Calculated properties

| Crystal | Space group | Theory | Shortest Cu–Ga distance [Å] | Shortest Pd–Ga distance [Å] | Shortest Sr–Ga distance [Å] |
|---|---|---|---|---|---|
| SrPdCu2Ga4 | No. 166 | r²SCAN | 2.49 | 2.64 | 3.22 |